## Sr6CaLa7 in Pm
PBEsol results
mean distance from Ca to its 12 nearest neighbours: 3.781 Å
mean distance from La to its 12 nearest neighbours: 3.823 Å